Q: What does r2SCAN+rVV10 with HSE06 band edges give for P6222 NbSi2(10-10) on P-4m2 AlInP2(112) [zincblende (110)] (remark: this method failed a lab check: a barrier's change between two metals on one substrate)?
A: The Schottky barrier to the conduction band is 1.11 eV and the Schottky barrier to the valence band is 1.08 eV.

Task: estimate the r2SCAN+rVV10 with HSE06 band edges result for a NaCl-type ErAs(100)/TiO₂(100) (P4₂/mnm) Schottky contact (remark: this method failed a lab check: a barrier's change between two metals on one substrate; 4f levels left out).
Answer: Schottky barrier to the conduction band 0.47 eV and Schottky barrier to the valence band 2.91 eV

Q: What does r2SCAN+rVV10 with HSE06 band edges give for a hexagonal PtSb(10-10)/orthorhombic perovskite NaMgF₃(010) Schottky contact (remark: this method failed a lab check: a barrier's change between two metals on one substrate)?
A: The Schottky barrier to the conduction band is 4.19 eV and the Schottky barrier to the valence band is 5.42 eV.

Q: What does r2SCAN+rVV10 with HSE06 band edges give for Rh(111)/1L-WS₂ (remark: this method failed a lab check: a barrier's change between two contacts, against spectra)?
A: The Schottky barrier to the conduction band is 0.949 eV and the Schottky barrier to the valence band is 1.118 eV.

Task: estimate the r2SCAN+rVV10 with HSE06 band edges result for the TiO₂(101) (anatase structure)/Zn(0001) interface.
Answer: Schottky barrier to the conduction band 0.12 eV

Q: What does r2SCAN+rVV10 with HSE06 band edges give for Fm-3m ZrB12(111) on R-3m Sr3P2O8(0001) (remark: this method failed a lab check: a barrier's change between two metals on one substrate)?
A: The Schottky barrier to the conduction band is 3.65 eV and the Schottky barrier to the valence band is 3.89 eV.

Task: estimate the r2SCAN with HSE06 band edges result for Si(110) contacted by ScCu₂Ga (remark: this method failed its lab check).
Answer: Schottky barrier to the conduction band 0.32 eV and Schottky barrier to the valence band 0.80 eV

Q: What does r2SCAN+rVV10 with HSE06 band edges give for Cu(111) on Si2N2O(110) (sinoite structure)?
A: The Schottky barrier to the conduction band is 4.17 eV.

Q: What does r2SCAN with hybrid band edges give for the a-HfO₁.₇₁N₀.₁₉/Si interface (remark: a learned potential made the glass; this method failed its lab check)?
A: The conduction band discontinuity (barrier for electrons) is 1.387 eV and the valence band discontinuity (barrier for holes) is 2.792 eV.

Task: estimate the r2SCAN+rVV10 with HSE06 band edges result for a CsCl-type TmTl(100)/tetragonal Cu₂ZnGeSe₄(001) Schottky contact (remark: this method failed a lab check: a barrier's change between two metals on one substrate; 4f levels left out).
Answer: Schottky barrier to the conduction band 0.06 eV and Schottky barrier to the valence band 0.73 eV

Q: What does r2SCAN with HSE06 band edges give for ZnO(10-10) contacted by RhGa (remark: this method failed its lab check)?
A: The Schottky barrier to the conduction band is 0.23 eV and the Schottky barrier to the valence band is 2.27 eV.

Q: What does r2SCAN+rVV10 with HSE06 band edges give for an α-Ti₃AlC₂(0001)/trigonal SiO₂(10-10) Schottky contact (remark: this method failed a lab check: a barrier's change between two metals on one substrate)?
A: The Schottky barrier to the conduction band is 2.40 eV and the Schottky barrier to the valence band is 5.46 eV.

Q: What does r2SCAN+rVV10 with HSE06 band edges give for a β-Ta₂N(0001)/tetragonal CuBSe₂(103) Schottky contact (remark: this method failed a lab check: a barrier's change between two metals on one substrate)?
A: The Schottky barrier to the conduction band is 1.41 eV and the Schottky barrier to the valence band is 0.93 eV.

Q: What does r2SCAN with hybrid band edges give for the a-Lu₀.₆Zr₀.₄O₁.₀₃N₀.₄₄/GaN interface (remark: a learned potential made the glass; this method failed a lab check: barrier for electrons)?
A: The conduction band discontinuity (barrier for electrons) is 1.039 eV.

Task: estimate the r2SCAN+rVV10 with HSE06 band edges result for the Si₃N₄(0001) (β-silicon nitride structure)/Ni(001) interface.
Answer: Schottky barrier to the conduction band 4.05 eV

Q: What does r2SCAN+rVV10 with HSE06 band edges give for P6/mmm SrPd5(11-21) on R-3 MgPdF6(01-12) (remark: this method failed a lab check: a barrier's change between two metals on one substrate)?
A: The Schottky barrier to the conduction band is 0.62 eV and the Schottky barrier to the valence band is 3.62 eV.

Task: estimate the r2SCAN with HSE06 band edges result for Fe on β-Ga2O3(100) (remark: this method failed its lab check).
Answer: Schottky barrier to the conduction band 0.05 eV and Schottky barrier to the valence band 4.14 eV

Task: estimate the r2SCAN with HSE06 band edges result for InP(001) contacted by Pd₃B (remark: this method failed its lab check).
Answer: Schottky barrier to the conduction band 0.42 eV and Schottky barrier to the valence band 0.91 eV

Q: What does r2SCAN with HSE06 band edges give for AlSb(001) contacted by CoSi₂ (remark: this method failed a lab check: a barrier's change between two contacts on one III–V crystal; this method failed a lab check: a barrier's change between two nitrides or other such compounds on Si or Ge)?
A: The Schottky barrier to the conduction band is 1.02 eV and the Schottky barrier to the valence band is 0.55 eV.

Q: What does r2SCAN with hybrid band edges give for amorphous Hf0.5In0.5O1.5N0.17 on 4H-SiC (remark: a learned potential made the glass; this method failed a lab check: barrier for electrons)?
A: The conduction band discontinuity (barrier for electrons) is -1.034 eV.

Task: estimate the r2SCAN with HSE06 band edges result for PtGe2 on β-Ga2O3(100) (remark: this method failed its lab check).
Answer: Schottky barrier to the conduction band 0.70 eV and Schottky barrier to the valence band 3.49 eV

Task: estimate the r2SCAN with HSE06 band edges result for AlGaN₂(0001) contacted by ZrC (remark: this method failed its lab check).
Answer: Schottky barrier to the conduction band 0.58 eV and Schottky barrier to the valence band 3.61 eV

Q: What does r2SCAN+rVV10 with HSE06 band edges give for an orthorhombic BaPd(010)/trigonal Te(10-10) Schottky contact (remark: this method failed a lab check: a barrier's change between two metals on one substrate)?
A: The Schottky barrier to the conduction band is 0.37 eV and the Schottky barrier to the valence band is 0.04 eV.

Q: What does r2SCAN with HSE06 band edges give for diamond(110) contacted by Fe₃Si (remark: this method failed its lab check)?
A: The Schottky barrier to the conduction band is 4.08 eV and the Schottky barrier to the valence band is 1.22 eV.

Task: estimate the r2SCAN+rVV10 with HSE06 band edges result for P21/c Pt5Se4(001) on P42/mnm MgF2(110) (remark: this method failed a lab check: a barrier's change between two metals on one substrate).
Answer: Schottky barrier to the conduction band 2.92 eV and Schottky barrier to the valence band 6.72 eV

Task: estimate the r2SCAN+rVV10 with HSE06 band edges result for a fcc Pt(111)/orthorhombic Si₂CN₄(100) Schottky contact (remark: this method failed a lab check: a barrier's change between two metals on one substrate).
Answer: Schottky barrier to the conduction band 3.68 eV and Schottky barrier to the valence band 2.08 eV

Task: estimate the r2SCAN+rVV10 with HSE06 band edges result for a CrB-type NiB(110)/trigonal Er₂O₂Se(01-11) Schottky contact (remark: this method failed a lab check: a barrier's change between two metals on one substrate; 4f levels left out).
Answer: Schottky barrier to the conduction band 1.39 eV and Schottky barrier to the valence band 1.59 eV

Q: What does r2SCAN with HSE06 band edges give for Rh2Ge on β-Ga2O3(001) (remark: this method failed its lab check)?
A: The Schottky barrier to the conduction band is 1.26 eV and the Schottky barrier to the valence band is 2.93 eV.

Task: estimate the r2SCAN+rVV10 with HSE06 band edges result for P4/mbm Ta3B2(111) on Pm-3m CsCl(110) (remark: this method failed a lab check: a barrier's change between two metals on one substrate).
Answer: Schottky barrier to the conduction band 0.72 eV and Schottky barrier to the valence band 5.87 eV

Q: What does r2SCAN+rVV10 with HSE06 band edges give for a trigonal IrGe₄(0001)/monoclinic V₂O₅(001) Schottky contact (remark: this method failed a lab check: a barrier's change between two metals on one substrate)?
A: The Schottky barrier to the conduction band is 0.32 eV and the Schottky barrier to the valence band is 2.52 eV.

Task: estimate the r2SCAN with HSE06 band edges result for 3C-SiC(110) contacted by NbCrN (remark: this method failed its lab check).
Answer: Schottky barrier to the conduction band 0.37 eV and Schottky barrier to the valence band 1.85 eV

Q: What does r2SCAN+rVV10 with HSE06 band edges give for Fm-3m Al(100) on P-4m2 InGaAs2(112) [zincblende (110)] (remark: this method failed a lab check: a barrier's change between two metals on one substrate)?
A: The Schottky barrier to the conduction band is -0.10 eV and the Schottky barrier to the valence band is 0.66 eV.